DFT results

## a-Ge23Sb18Te18Se41 (at.%)
r2SCAN+rVV10 results
remark: a learned potential made the glass
specific heat capacity in the harmonic approximation at 100 K: 0.199 J/(g K)
specific heat capacity in the harmonic approximation at 150 K: 0.229 J/(g K)
specific heat capacity in the harmonic approximation at 200 K: 0.243 J/(g K)
specific heat capacity in the harmonic approximation at 250 K: 0.251 J/(g K)
specific heat capacity in the harmonic approximation at 300 K: 0.255 J/(g K)
specific heat capacity in the harmonic approximation at 400 K: 0.259 J/(g K)

## Fe69Nb18B13 amorphous alloy (at.%)
r2SCAN meta-GGA results
remark: a learned potential made the glass
specific heat capacity in the harmonic approximation at 100 K: 0.221 J/(g K)
specific heat capacity in the harmonic approximation at 150 K: 0.302 J/(g K)
specific heat capacity in the harmonic approximation at 200 K: 0.348 J/(g K)
specific heat capacity in the harmonic approximation at 250 K: 0.376 J/(g K)
specific heat capacity in the harmonic approximation at 300 K: 0.393 J/(g K)
specific heat capacity in the harmonic approximation at 400 K: 0.413 J/(g K)

## a-Al0.56Hf0.44O1.41N0.21
r2SCAN+rVV10 results
remark: a learned potential made the glass
specific heat capacity in the harmonic approximation at 500 K: 0.471 J/(g K)
specific heat capacity in the harmonic approximation at 600 K: 0.492 J/(g K)

## amorphous Ge5Te64Se31
r2SCAN+rVV10 results
remark: a learned potential made the glass
specific heat capacity in the harmonic approximation at 500 K: 0.225 J/(g K)
specific heat capacity in the harmonic approximation at 600 K: 0.226 J/(g K)